DFT results

Calculations on the (11-20) surface of Sn5STe4 in R-3m (4.4 Å film) with PBEsol yield an E_surf of 0.2 J m⁻².

Calculations on MgSnO2 in Ama2 with HSE06 yield an E_form of -1.8 eV/atom.

Calculations on Hf2VSi2Ge in Cmmm with PET-OMat-S (machine-learned potential) yield a volume of 17 Å3/atom.

With PET-MAD-S 1.6 (machine-learned potential), we obtain for V2CGe MAX phase (11-20) (4.5 Å film) an E_surf of 2.5 J m⁻².